Relaxed structures from a DFT study of these cases:
- C on O's site with added H near the interface of amorphous Al2O3 on amorphous InGa3Zn2O8
- C on O's site near the interface of amorphous Al2O3 on amorphous InGa3Zn2O8

They can include metastable forms and reference structures, such as a clean host or a free molecule. Learned potentials proposed many of the starting structures, and made any amorphous part.

A periodic cell (Al52CGa30In10O157Zn20, charge -1, net moment 1 μB), relaxed in r2SCAN:
270
Lattice="11 0 0 0 11 0 0 0 25.3497" pbc="T T T"
Ga 8.369 3.899 0.237
O 7.885 9.377 0.224
O 0.294 9.9 0.287
In 2.515 3.891 0.46
Zn 7.623 0.347 0.718
Zn 3.609 0.651 0.69
O 5.606 7.19 0.708
Ga 9.601 9.076 0.932
Ga 5.543 5.229 0.968
Ga 3.452 7.344 1.005
O 3.689 5.467 1.138
O 8.967 5.454 1.146
O 5.794 3.176 1.209
In 10.998 6.181 1.246
O 1.524 7.72 1.186
O 8.986 2.802 1.608
O 2.995 2.263 1.68
Zn 10.929 2.847 1.709
O 3.308 10.056 1.711
O 0.365 0.968 1.791
Zn 1.449 9.699 1.92
O 6.29 0.332 2.139
O 9.017 10.55 2.133
O 0.809 4.443 2.299
O 9.88 7.778 2.316
Ga 6.047 2.066 2.619
O 6.017 5.487 2.795
Zn 8.307 6.347 2.777
O 3.948 7.785 2.786
O 7.281 7.962 3.064
Ga 10.305 0.354 3.215
Zn 8.728 3.59 3.32
Ga 5.642 7.266 3.353
Ga 3.864 9.799 3.446
In 7.309 9.986 3.421
Ga 2.837 1.976 3.47
O 0.399 9.801 3.622
O 7.307 2.376 3.93
O 4.663 2.491 3.865
Zn 4.804 4.535 3.925
O 0.967 6.703 3.861
Ga 10.721 8.044 3.955
O 2.871 0.29 4.103
Ga 1.286 4.778 4.06
O 10.004 1.837 4.337
O 8.71 5.181 4.311
O 5.462 9.702 4.335
Zn 2.816 7.109 4.361
O 1.759 2.917 4.571
O 3.113 5.188 4.605
O 8.68 10.624 4.904
O 3.044 8.874 5.059
Ga 8.286 1.456 5.25
O 5.236 7.159 5.179
Zn 1.675 10.274 5.17
Ga 5.465 2.37 5.592
O 5.914 4.184 5.619
O 9.965 7.909 5.593
O 0.487 4.676 5.775
Zn 10.666 2.909 5.981
Ga 4.788 8.835 5.986
O 6.635 1.067 6.114
In 7.805 4.942 6.224
Zn 4.801 5.801 6.426
In 2.39 3.835 6.545
O 8.736 2.799 6.555
Zn 10.743 6.289 6.588
In 8.978 9.41 6.633
O 3.998 2.406 6.709
O 0.544 10.24 6.665
O 4.599 10.44 6.967
O 6.927 9.011 7.054
O 9.197 5.679 7.5
O 1.244 7.078 7.508
Ga 6.385 10.774 7.533
O 0.963 2.524 7.55
O 3.529 5.133 7.641
Zn 1.323 0.63 7.741
O 6.329 5.895 7.664
O 4.213 8.018 7.779
Ga 0.794 8.773 7.831
O 8.457 0.064 8.043
Ga 4.366 1.908 8.431
In 8.077 2.193 8.548
O 10.002 8.872 8.475
Ga 3.834 9.778 8.588
O 6.079 1.264 8.714
Zn 2.81 6.647 8.67
O 3.101 0.656 8.806
In 6.129 7.765 8.761
O 2.038 9.396 8.983
Ga 5.622 4.789 9.053
O 7.278 3.983 9.264
Zn 9.002 5.011 9.284
O 0.092 0.555 9.391
Ga 0.616 2.709 9.494
O 5.548 9.772 9.501
O 9.79 3.117 9.564
O 4.495 3.357 9.568
O 1.648 4.393 9.687
Ga 9.465 10.788 9.687
O 4.916 6.265 9.946
Ga 9.434 7.885 9.934
O 7.718 7.327 9.999
Zn 1.809 0.003 10.28
O 10.113 6.273 10.367
Zn 6.255 0.31 10.539
O 8.197 0.989 10.531
Ga 3.043 3.522 10.707
O 2.334 6.991 10.743
C 1.853 2.005 10.976
O 9.691 9.428 11.015
In 0.807 5.519 11.228
O 3.014 9.891 11.314
In 9.152 2.616 11.649
Zn 7.684 6.295 11.709
Ga 4.272 6.483 11.692
O 10.89 3.721 12.039
O 3.545 4.749 12.023
Ga 2.203 8.413 11.956
O 5.269 1.071 12.055
O 8.133 4.479 12.132
O 5.958 6.983 12.374
Zn 3.771 0.055 12.616
Ga 1.078 1.506 12.695
O 10.265 1.105 12.837
Ga 9.781 9.084 12.857
O 8.437 7.811 13.012
O 0.603 8.367 12.993
O 3.466 7.589 13.062
O 0.773 5.678 13.349
Ga 6.159 1.907 13.401
O 2.037 0.088 13.501
Ga 6.673 8.26 13.517
O 8.003 2.144 13.609
O 5.962 3.705 13.714
Zn 4.093 4.203 13.733
Al 0.137 4.095 13.787
Al 7.815 4.113 13.824
O 6.492 10.062 13.764
O 1.303 2.772 13.998
Al 0.751 7.118 14.296
O 9.693 10.037 14.435
Ga 9.446 0.974 14.566
O 9.534 4.073 14.584
O 7.482 5.624 14.798
Al 3.755 7.557 14.87
O 4.19 5.746 15.03
O 5.498 1.383 15.11
O 5.774 7.643 15.11
O 3.417 9.372 15.13
Al 2.042 10.52 15.149
O 10.353 7.319 15.314
Al 6.471 10.873 15.304
O 2.102 6.888 15.352
O 3.293 3.464 15.48
Al 5.869 5.816 15.629
Al 8.792 6.519 15.686
Al 1.486 2.542 15.777
O 8.066 0.41 15.893
O 10.551 1.935 15.892
O 0.841 4.318 15.884
Al 2.535 5.17 15.852
Al 9.971 9.025 15.939
O 2.321 0.997 16.049
O 0.707 9.697 16.029
Al 4.802 2.74 16.144
O 8.297 8.234 16.1
Al 9.863 3.615 16.365
O 5.835 4.159 16.493
O 5.785 9.838 16.533
Al 6.628 8.239 16.742
Al 4.118 9.412 16.776
O 8.152 2.916 16.943
O 9.042 5.232 16.921
O 4.107 7.694 17.032
O 6.718 6.401 17.189
Al 7.37 4.466 17.354
Al 8.041 1.252 17.459
O 2.657 5.327 17.604
O 4.387 1.989 17.652
O 2.951 10.25 17.666
O 1.623 2.606 17.769
Al 1.2 9.666 17.766
Al 2.759 1.082 17.911
Al 2.93 7.004 18.142
O 10.268 9.159 18.102
O 10.401 3.517 18.191
O 1.48 8.002 18.236
O 6.621 0.657 18.328
Al 1.273 4.371 18.331
O 9.441 0.861 18.475
Al 0.006 1.848 18.521
O 6.933 8.571 18.471
O 0.971 0.252 18.58
O 0.211 5.775 18.581
Al 9.553 5.099 18.946
Al 7.335 6.866 18.934
Al 10.836 7.479 18.955
O 7.602 4.816 19.081
O 9.082 6.906 19.094
Al 5.224 1.601 19.202
Al 9.546 10.295 19.339
Al 6.466 10.099 19.385
O 4.806 9.39 19.639
O 3.481 0.99 19.668
O 3.54 6.828 19.773
O 6.06 2.943 20.128
O 1.964 4.277 20.067
O 6.045 6.47 20.094
O 0.554 1.935 20.243
O 8.053 10.125 20.224
Al 1.075 0.189 20.474
Al 6.238 4.729 20.528
O 5.793 0.496 20.617
Al 4.991 7.865 20.63
O 2.197 9.781 20.591
O 9.881 4.731 20.669
O 0.28 7.533 20.677
Al 3.874 10.521 20.668
Al 3.027 5.52 20.819
O 10.53 10.357 20.772
Al 1.392 3.059 21.246
O 4.452 4.619 21.383
Al 6.659 1.844 21.483
Al 0.13 5.859 21.533
Al 1.823 8.182 21.534
O 6.339 8.625 21.593
O 1.886 6.272 21.929
O 3.683 8.218 21.886
Al 7.705 9.597 21.886
O 8.344 2.364 21.967
O 7.281 4.899 22.032
Al 8.973 4.239 22.147
O 1.098 0.438 22.273
O 2.771 2.474 22.258
O 0.486 3.991 22.401
O 4.005 10.953 22.48
Al 10.72 10.202 22.594
Al 4.213 3.421 22.673
O 9.19 9.073 22.713
O 7.194 0.123 22.844
O 5.71 2.489 22.843
O 9.858 6.055 22.76
O 0.916 8.858 23.038
Al 2.572 0.846 23.053
O 5.086 6.394 23.407
Al 8.535 1.381 23.46
Al 6.66 5.775 23.455
Al 4.299 7.915 23.485
Al 5.465 10.814 23.525
Al 9.325 7.492 23.552
O 10.03 0.485 23.881
O 9.326 3.775 23.944
O 7.657 7.127 24.046
Al 0.094 3.96 24.084
O 5.47 9.152 24.142
O 4.101 3.499 24.433
O 2.969 8.022 24.635
O 2.16 0.557 24.705
Al 5.755 2.605 24.775
O 6.698 4.587 24.835
Al 1.145 8.4 24.785
O 5.16 0.88 24.888
O 7.588 1.928 24.863
O 0.98 5.163 24.995
O 10.356 7.71 24.981
O 0.555 2.588 25.099
Al 6.66 8.211 25.08
Al 0.456 0.749 25.259

A periodic cell (Al52CGa30In10O157Zn20, charge -1, net moment 1 μB), relaxed in r2SCAN:
270
Lattice="11 0 0 0 11 0 0 0 25.3497" pbc="T T T"
Ga 8.357 3.899 0.223
O 7.865 9.374 0.22
O 0.281 9.902 0.274
In 2.502 3.897 0.431
Zn 7.58 0.336 0.702
Zn 3.595 0.68 0.682
O 5.609 7.189 0.733
Ga 9.584 9.085 0.921
Ga 5.534 5.232 0.957
Ga 3.42 7.336 1.006
O 3.675 5.465 1.144
O 8.94 5.462 1.138
O 5.773 3.189 1.199
In 10.971 6.186 1.241
O 1.501 7.724 1.193
O 8.969 2.816 1.606
O 2.975 2.289 1.678
Zn 10.917 2.859 1.701
O 3.282 10.095 1.712
O 0.346 0.977 1.769
Zn 1.428 9.717 1.902
O 8.991 10.556 2.117
O 6.279 0.353 2.153
O 0.773 4.464 2.312
O 9.861 7.792 2.318
Ga 6.031 2.09 2.609
O 6.005 5.504 2.79
Zn 8.291 6.383 2.758
O 3.919 7.81 2.773
O 7.264 7.989 3.077
Ga 10.275 0.371 3.183
Zn 8.7 3.643 3.292
Ga 5.62 7.291 3.311
Ga 3.836 9.851 3.437
In 7.296 10.01 3.437
Ga 2.819 2.012 3.465
O 0.378 9.828 3.606
O 7.27 2.432 3.937
O 4.647 2.529 3.856
Zn 4.78 4.568 3.907
O 0.957 6.731 3.862
Ga 10.706 8.069 3.95
O 2.846 0.334 4.114
Ga 1.268 4.82 4.06
O 9.993 1.882 4.272
O 8.72 5.227 4.291
Zn 2.802 7.142 4.342
O 5.431 9.743 4.326
O 1.74 2.957 4.565
O 3.105 5.216 4.637
O 8.692 10.685 4.878
O 2.988 8.917 5.04
O 5.185 7.21 5.148
Ga 8.298 1.515 5.225
Zn 1.619 10.324 5.151
Ga 5.505 2.432 5.558
O 5.916 4.255 5.603
O 9.996 7.979 5.611
O 0.505 4.724 5.795
Zn 10.697 2.929 5.86
Ga 4.708 8.866 5.949
O 6.662 1.124 6.124
In 7.81 5.004 6.201
Zn 4.791 5.848 6.397
O 8.751 2.878 6.495
In 2.417 3.88 6.531
Zn 10.746 6.341 6.588
O 4.045 2.486 6.691
In 9.084 9.543 6.651
O 0.509 10.292 6.672
O 4.612 10.456 6.926
O 7.053 9.105 7.102
O 0.944 2.497 7.421
O 9.182 5.763 7.482
O 1.285 7.105 7.495
Ga 6.372 10.8 7.501
O 6.308 6 7.632
O 3.571 5.161 7.693
Zn 1.427 0.607 7.766
O 4.212 8.069 7.776
Ga 0.822 8.793 7.817
O 8.659 0.205 8.039
Ga 4.424 1.983 8.413
In 8.036 2.259 8.479
O 10.069 8.948 8.516
Ga 3.862 9.825 8.581
O 3.171 0.722 8.721
O 6.115 1.276 8.697
Zn 2.869 6.737 8.691
In 6.184 7.831 8.741
O 2.025 9.566 8.916
Ga 5.506 4.869 8.975
Ga 0.392 2.75 9.228
O 7.174 4.047 9.151
Zn 8.835 5.14 9.261
O 5.591 9.818 9.448
O 0.209 0.844 9.538
O 9.659 3.231 9.505
O 4.494 3.391 9.583
Ga 9.578 10.901 9.704
O 1.616 4.023 9.769
O 4.894 6.356 9.947
O 7.766 7.356 9.987
Ga 9.486 7.945 9.959
Zn 2.057 0.109 10.345
O 10.077 6.275 10.37
Zn 6.298 0.311 10.542
O 8.226 1.01 10.525
O 2.135 6.947 10.612
Ga 3.109 3.372 10.822
O 9.779 9.505 11.015
In 0.777 5.431 11.157
O 3.154 9.704 11.256
C 2.389 1.726 11.438
In 9.111 2.586 11.655
Zn 7.83 6.312 11.73
Ga 4.441 6.421 11.748
Ga 2.22 8.313 11.893
O 10.89 3.625 11.955
O 3.577 4.748 12.008
O 5.332 1.01 12.061
O 8.164 4.464 12.153
Zn 3.636 0.16 12.444
O 6.084 6.94 12.411
Ga 1.084 1.509 12.817
O 10.266 1.118 12.877
Ga 9.865 9.113 12.858
O 3.486 7.472 13.003
O 8.522 7.829 12.98
O 0.641 8.317 12.981
O 0.693 5.626 13.304
Ga 6.158 1.873 13.415
O 1.969 10.977 13.521
O 8.001 2.137 13.633
Ga 6.761 8.248 13.551
O 5.954 3.681 13.702
Al 0.038 4.052 13.668
Zn 4.075 4.168 13.74
Al 7.802 4.086 13.84
O 6.601 10.039 13.792
O 1.206 2.825 14.106
Al 0.739 7.055 14.27
O 9.732 10.021 14.454
Ga 9.452 0.951 14.605
O 9.544 4.051 14.612
O 7.498 5.602 14.805
Al 3.761 7.506 14.822
O 4.215 5.714 15.033
O 5.514 1.359 15.127
O 5.791 7.618 15.103
O 3.412 9.293 15.129
Al 2.05 10.461 15.169
O 2.11 6.812 15.301
O 10.363 7.275 15.321
Al 6.491 10.852 15.32
O 3.294 3.437 15.485
Al 5.884 5.794 15.638
Al 8.804 6.483 15.714
O 8.083 0.383 15.919
Al 1.453 2.514 15.855
Al 2.569 5.138 15.893
Al 9.989 8.986 15.947
O 2.313 0.965 16.046
O 10.541 1.902 15.952
O 8.306 8.204 16.097
O 0.717 9.646 16.058
Al 4.805 2.712 16.153
O 0.878 4.29 16.166
Al 9.871 3.586 16.407
O 5.842 4.132 16.495
O 5.786 9.812 16.531
Al 6.63 8.214 16.743
Al 4.122 9.363 16.763
O 9.041 5.196 16.944
O 8.148 2.886 16.96
O 4.144 7.658 17.061
O 6.732 6.375 17.194
Al 7.368 4.433 17.372
Al 8.051 1.225 17.482
O 2.723 5.317 17.638
O 4.385 1.96 17.658
O 2.959 10.212 17.657
O 1.624 2.532 17.82
Al 1.208 9.624 17.788
Al 2.762 1.038 17.921
O 10.272 9.113 18.121
O 10.376 3.469 18.236
Al 1.252 4.355 18.223
Al 2.963 6.987 18.172
O 6.619 0.63 18.334
O 1.496 7.963 18.252
O 9.437 0.817 18.504
O 6.942 8.553 18.469
O 0.969 0.202 18.606
Al 0.004 1.81 18.554
O 0.2 5.749 18.577
Al 7.337 6.848 18.94
Al 9.554 5.066 18.965
Al 10.839 7.443 18.963
O 7.592 4.788 19.096
O 9.079 6.875 19.113
Al 5.219 1.571 19.207
Al 6.469 10.079 19.381
Al 9.543 10.246 19.355
O 3.491 0.945 19.672
O 4.821 9.362 19.666
O 3.545 6.825 19.81
O 1.942 4.264 20.04
O 6.044 2.924 20.129
O 6.046 6.456 20.099
O 8.045 10.081 20.24
O 0.542 1.89 20.275
Al 1.065 0.149 20.49
Al 6.228 4.713 20.522
O 5.804 0.476 20.628
O 2.194 9.748 20.598
O 9.87 4.71 20.689
O 0.279 7.499 20.686
Al 4.991 7.84 20.657
Al 3.87 10.483 20.682
Al 3.009 5.489 20.803
O 10.522 10.317 20.789
Al 1.387 3.054 21.221
O 4.445 4.607 21.381
Al 6.648 1.833 21.48
Al 0.135 5.829 21.543
Al 1.823 8.15 21.539
O 6.334 8.579 21.645
O 1.893 6.249 21.937
O 3.678 8.22 21.905
Al 7.692 9.572 21.904
O 8.329 2.35 21.97
O 7.265 4.887 22.034
Al 8.95 4.218 22.146
O 2.762 2.453 22.24
O 1.094 0.39 22.291
O 0.506 3.986 22.4
O 4.002 10.942 22.49
Al 10.711 10.173 22.604
Al 4.2 3.402 22.658
O 9.181 9.057 22.732
O 5.699 2.475 22.842
O 9.867 6.035 22.779
O 7.189 0.102 22.864
Al 2.564 0.835 23.048
O 0.902 8.823 23.043
Al 6.646 5.772 23.448
O 5.071 6.389 23.442
Al 8.522 1.366 23.46
Al 4.288 7.914 23.498
Al 5.458 10.806 23.535
Al 9.319 7.473 23.556
O 10.02 0.482 23.885
O 9.317 3.764 23.938
Al 0.083 3.974 24.071
O 7.65 7.112 24.052
O 5.45 9.15 24.167
O 4.087 3.493 24.42
O 2.955 8.019 24.646
O 2.151 0.574 24.706
Al 5.747 2.608 24.764
O 6.686 4.579 24.825
Al 1.129 8.391 24.787
O 5.161 0.879 24.898
O 7.577 1.929 24.862
O 0.965 5.175 24.995
O 10.337 7.707 24.993
O 0.547 2.604 25.093
Al 6.649 8.199 25.079
Al 0.44 0.759 25.24

A periodic cell (Al52CGa30In10O157Zn20, charge +3, net moment 1 μB), relaxed in r2SCAN:
270
Lattice="11 0 0 0 11 0 0 0 25.3497" pbc="T T T"
Ga 8.258 3.911 0.243
O 7.755 9.39 0.227
O 0.238 9.921 0.277
In 2.456 3.915 0.425
Zn 7.259 0.294 0.578
O 5.506 7.188 0.632
Zn 3.554 0.703 0.713
Ga 9.512 9.137 0.898
Ga 5.478 5.24 0.979
Ga 3.42 7.351 0.982
O 8.877 5.488 1.099
O 5.757 3.223 1.198
O 3.623 5.473 1.152
In 10.924 6.22 1.22
O 1.484 7.738 1.179
O 8.978 2.858 1.584
O 2.961 2.319 1.693
Zn 10.914 2.887 1.687
O 0.355 1.012 1.757
O 3.275 10.123 1.767
Zn 1.428 9.687 1.871
O 8.966 10.553 2.127
O 6.223 0.405 2.245
O 0.728 4.502 2.321
O 9.821 7.819 2.292
Ga 6.043 2.171 2.643
Zn 8.24 6.446 2.697
O 5.984 5.542 2.803
O 3.925 7.809 2.787
Ga 10.269 0.394 3.123
O 7.212 8.018 3.064
Zn 8.723 3.783 3.209
Ga 5.599 7.306 3.414
In 7.306 10.032 3.43
Ga 2.831 2.036 3.469
Ga 3.892 9.884 3.464
O 0.375 9.854 3.588
O 4.639 2.635 3.89
O 7.317 2.599 3.9
O 0.899 6.759 3.895
Ga 10.655 8.107 3.916
Zn 4.788 4.672 4.001
Ga 1.209 4.85 4.059
O 2.986 0.395 4.213
O 10.043 1.876 4.255
O 8.749 5.33 4.266
Zn 2.75 7.153 4.306
O 5.465 9.668 4.413
O 1.733 2.949 4.6
O 3.058 5.232 4.691
O 8.647 10.736 4.915
O 3.002 8.908 5.028
Zn 1.616 10.305 5.033
Ga 8.327 1.6 5.115
O 5.186 7.101 5.255
Ga 5.42 2.495 5.59
O 9.993 8.106 5.605
O 5.906 4.27 5.745
Zn 10.846 2.84 5.832
O 0.491 4.745 5.809
O 6.616 1.161 5.912
Ga 4.65 8.782 5.957
In 7.966 4.999 6.175
O 8.814 2.906 6.457
In 2.432 3.99 6.472
Zn 10.835 6.482 6.518
Zn 4.942 5.808 6.689
In 9.181 9.658 6.677
O 3.994 2.372 6.835
O 1.078 10.636 6.796
O 4.557 10.425 6.983
Zn 2.434 0.934 7.24
O 1.37 7.458 7.189
Ga 6.334 10.887 7.183
O 7.207 9.288 7.341
O 1.175 2.515 7.465
O 9.37 5.743 7.488
O 6.596 5.898 7.736
O 3.434 5.192 7.845
O 4.489 8.02 7.781
Ga 1.075 9.122 7.829
O 9.284 0.368 7.927
In 8.411 2.194 8.43
Zn 2.817 7.065 8.355
O 10.318 9.067 8.534
O 6.359 1.221 8.551
Ga 4.685 2.043 8.594
Ga 4.099 9.781 8.724
In 6.41 7.815 8.836
O 3.473 0.742 8.978
O 2.348 9.363 9.136
Ga 6.261 4.834 9.248
Zn 9.459 5.05 9.247
Ga 0.764 2.581 9.286
O 4.883 3.566 9.531
O 7.752 3.887 9.48
O 10.084 3.168 9.71
Ga 9.951 10.869 9.655
Ga 3.489 4.78 9.848
O 5.619 9.626 9.812
O 0.554 0.801 9.901
Ga 9.791 7.912 9.923
O 5.285 6.169 10.036
O 8.078 7.266 9.964
O 1.802 3.901 10.069
O 2.772 6.598 10.227
Zn 6.679 0.21 10.319
O 8.481 0.95 10.348
O 10.6 6.318 10.277
Zn 2.272 0.018 10.407
O 9.918 9.474 10.998
In 1.268 5.641 11.305
In 8.956 2.624 11.544
Zn 7.819 6.39 11.734
Ga 4.345 6.672 11.703
O 3.236 9.999 11.721
O 5.796 0.969 11.841
C 2.612 1.677 11.8
O 3.491 4.973 11.904
O 8.374 4.549 12.187
O 3.487 2.257 12.348
O 6.049 7.108 12.322
Zn 4.943 10.322 12.363
O 10.113 1.318 12.753
Ga 9.869 9.092 12.803
Ga 0.926 1.266 12.916
O 3.409 7.555 13.049
O 8.479 7.868 12.995
O 0.587 8.235 13.013
Ga 2.315 9.134 13.042
O 0.455 5.495 13.209
Ga 6.086 1.959 13.314
O 5.93 3.771 13.526
O 7.925 2.199 13.628
Zn 4.033 4.222 13.555
Ga 6.742 8.167 13.643
O 1.37 10.713 13.725
Al 7.754 4.136 13.809
O 6.236 9.962 13.779
O 1.078 2.774 13.934
Al 0.041 4.135 14.208
Al 0.611 6.952 14.232
O 9.543 10.086 14.321
Ga 9.246 1.004 14.542
O 9.383 4.075 14.705
O 7.397 5.66 14.744
O 3.102 9.252 14.815
O 5.355 1.393 14.983
O 4.138 5.715 15.02
Al 3.68 7.539 14.96
O 5.705 7.61 15.139
O 1.992 6.745 15.241
O 10.222 7.217 15.26
Al 6.204 10.851 15.34
O 3.187 3.432 15.385
Al 1.923 10.409 15.445
Al 5.8 5.772 15.618
Al 9.826 8.979 15.732
O 10.376 1.924 15.849
Al 1.403 2.551 15.761
O 0.802 4.336 15.821
Al 2.538 5.115 15.819
Al 8.687 6.434 15.755
O 7.848 0.342 15.859
O 2.214 1.036 15.976
Al 4.663 2.691 16.09
O 8.201 8.208 16.065
O 0.437 9.638 16.142
O 5.735 4.099 16.422
Al 9.56 3.455 16.473
O 5.551 9.763 16.551
Al 6.538 8.216 16.735
O 7.94 2.794 17.02
O 8.854 5.126 16.971
O 3.896 7.678 17.011
O 6.609 6.355 17.189
Al 7.184 4.367 17.42
O 2.7 10.184 17.365
Al 7.877 1.104 17.487
O 4.285 1.918 17.602
O 2.554 5.241 17.575
Al 4.17 9.32 17.569
O 1.488 2.595 17.725
Al 2.612 1.055 17.861
Al 0.948 9.577 17.86
Al 2.753 6.899 18.124
O 10.255 3.451 18.193
Al 1.164 4.335 18.348
O 1.365 7.934 18.291
O 6.476 0.514 18.363
O 9.343 0.798 18.437
O 10.19 9.091 18.362
Al 10.888 1.8 18.535
O 6.794 8.511 18.479
O 0.885 0.234 18.577
O 0.084 5.726 18.562
Al 9.433 5.04 18.963
Al 7.206 6.796 18.952
Al 10.692 7.423 19.03
O 7.451 4.731 19.122
O 8.943 6.823 19.107
Al 5.109 1.506 19.186
O 4.543 9.338 19.354
Al 9.462 10.304 19.421
O 3.337 0.893 19.583
Al 6.372 9.965 19.552
O 3.444 6.761 19.73
O 1.869 4.261 20.059
O 5.927 6.396 20.111
O 0.462 1.931 20.237
O 5.964 2.796 20.166
O 7.977 10.233 20.274
Al 0.989 0.191 20.494
Al 6.119 4.618 20.538
Al 4.836 7.771 20.531
O 5.545 0.352 20.602
O 2.075 9.757 20.569
O 9.802 4.7 20.68
O 0.143 7.461 20.742
Al 3.764 10.485 20.688
Al 2.945 5.479 20.827
O 10.442 10.396 20.837
Al 1.318 3.038 21.241
O 6.207 8.794 21.189
O 4.364 4.553 21.359
Al 6.581 1.659 21.547
Al 1.692 8.175 21.532
Al 0.068 5.799 21.591
O 3.618 8.284 21.795
O 8.261 2.354 21.947
O 1.843 6.285 21.938
Al 7.587 9.634 21.899
O 7.176 4.865 22.024
Al 8.842 4.201 22.091
O 2.695 2.452 22.235
O 1.013 0.455 22.292
O 0.471 4.021 22.397
O 3.871 10.938 22.508
Al 10.613 10.24 22.63
O 6.977 0.124 22.749
Al 4.142 3.368 22.656
O 9.065 9.08 22.73
O 9.782 5.965 22.842
O 5.612 2.417 22.856
O 0.813 8.869 23.034
Al 2.475 0.857 23.07
O 5 6.429 23.26
Al 6.556 5.779 23.413
Al 4.189 7.928 23.419
Al 9.253 7.476 23.537
Al 5.347 10.832 23.509
Al 8.699 1.746 23.569
O 9.991 0.56 23.925
O 9.273 3.592 23.904
O 7.558 7.144 23.969
O 5.427 9.129 24.006
Al 0.04 4.002 24.067
O 4.035 3.474 24.422
O 2.902 8.047 24.608
O 2.124 0.577 24.733
Al 5.694 2.61 24.76
O 6.623 4.616 24.803
Al 1.073 8.418 24.772
O 7.506 1.976 24.871
O 5.178 0.829 24.965
O 0.902 5.207 24.991
O 10.265 7.741 24.976
Al 6.571 8.209 25.021
O 0.551 2.638 25.079
Al 0.416 0.779 25.256
